Simulation summary

Sr (0001)/SrCuAs (112̄0) interface by r²SCAN+rVV10 (remark: this method failed a lab check: work of separation) → interface separation energy 1.34 J/m2
TiSi₂–AlP (110) interface by r²SCAN with HSE06 band edges (remark: this method failed a lab check: a barrier's change between two contacts on one III–V crystal; this method failed a lab check: a barrier's change between two nitrides or other such compounds on Si or Ge) → Ec − EF at the interface 0.587 eV, EF − Ev at the interface 1.67 eV
RbHoO₂ (101̄4)/SrIn₂O₄ (101) junction, fit 2 by r²SCAN+rVV10 with HSE06 band edges (remark: 4f levels left out) → band offset VBM(RbHoO₂) − VBM(SrIn₂O₄) 0.285 eV, band offset CBM(RbHoO₂) − CBM(SrIn₂O₄) 1.86 eV
β-Ga1.5Al0.5O3–β-AlGaO3 heterointerface on β-Ga1.5Al0.5O3(010) by a dielectric-dependent hybrid + SOC → band offset CBM(β-AlGaO3) − CBM(β-Ga1.5Al0.5O3) 0.616 eV, calculated band gap of β-Ga1.5Al0.5O3 5.58 eV, calculated band gap of β-AlGaO₃ 6.26 eV
Mo (110) deposited on TiO2-terminated BaTiO₃ (001) by r²SCAN+rVV10 with HSE06 band edges → Ec − EF at the interface 0.0745 eV
BeSe (110)/Ge (110) interface, fit 2 by r²SCAN+rVV10 → interface separation energy 0.746 J/m2, shortest interatomic distance across the interface 2.29 Å, interface dipole barrier 0.119 eV
HfO₂/Hf₃Zn interface by r2SCAN meta-GGA (remark: a learned potential made the glass; this method failed a lab check: effective work function on HfO₂) → WF_eff 3.55 eV
Ti (0001)/Yb (111) interface by r²SCAN+rVV10 → interface separation energy 2.52 J/m2, shortest interatomic distance across the interface 2.93 Å